Q: What does r²SCAN give for AgYO2 (P63/mmc) (at 16 GPa)?
A: The atomic volume is 15 Å3/atom.